{"formula": "Ta3W5N8", "sg": "C2/m", "xc": "MACE-MPA-0 (machine-learned potential)", "remark": "doubtful", "E_mix (ref. WN and TaN, both P63mc) [meV per atom]": 11.50}